DFT results

Calculations on a surface Ta atom (bonded to 5 N, and to O of the adsorbate; level with the adsorbate-free surface's top heavy atom) beside intact adsorbed NO on bare, distorted (100) surface of cubic TaN (adsorption density 0.65 nm⁻²) with r²SCAN ΔSCF on r²SCAN+rVV10 geometries (remark: its lab check passed, but had no case like this; the thin slab distorts; the surface is metastable, as it has a lower form; the slab is probably too thin, so it may be 0.4 eV off; a bond of the surface opens) yield a Ta 4f7/2 core-level shift with respect to the substrate line of 0.43 eV, a Ta 4f7/2 CLS in the initial-state approximation, relative to the substrate peak of 0.17 eV and a final-state component of the Ta 4f7/2 CLS (referenced to the substrate line) of 0.26 eV.